formula; case; functional; remark; strain-induced shift in formation energy for the lowest-energy defect orientation, uniaxial stress along [100], +1% strain, q = 0 [meV]
rhombohedral lanthanum aluminate; H–Si complex (H_i–Si_Al), lowest-energy configuration for each charge state; HSE; "rough, as the host's stress is far from linear; it may have changed its form; not checked against measurements"; -185